LDA predicts that trigonal Mo₂SSe₂Te (P3m1) (P3m1-type order, 23% pairs of dissimilar atoms) (remark: doubtful: it includes the strain energy of another functional's geometry) has a configurational energy relative to the ordered P3m1 structure containing 8% unlike pairs of -2.327 meV/atom.

LDA predicts that trigonal Nb₂SSe₂Te (P3m1) (P3m1-type order, 19% pairs of dissimilar atoms) (remark: doubtful: it includes the strain energy of another functional's geometry) has a configurational energy relative to the ordered P3m1 structure containing 8% unlike pairs of 0.662 meV/atom.